Computed values

Task: estimate the RPBE on r2SCAN geometries result for one impact of a neutral 50 eV Ar atom on α-quartz SiO2(0001) with 9.7 geminal silanols per nm² after 6.3 OH per nm² were exchanged for Cl (along the surface normal, aiming point 0.1 Å from the uppermost Si atom, trajectory missing Cl 2.7 Å above the top by 1.97 Å and H 1.7 Å above the top by 1.32 Å, 0 K slab) (remark: not checked against measurements; a longer run might end differently; one trajectory, not a mean).
Answer: E(relaxed slab) + E(departed species at rest) − E(initial slab) − E(free projectile) 3.66 eV

Q: What does r2SCAN on r2SCAN+rVV10 geometries give for a free-standing (011) slab of polar orthorhombic (Pca21) HfO2 with 8 cation layers (polar c axis, 37 Å² surface cell with 1 H2O adsorbed per face and 1 H⁺ moved from the P+ face to the P− face) (remark: not checked against measurements; the bare film is only metastable)?
A: The H2O adsorption energy per cell relative to the bare film (negative = favorable) is -4.621 eV.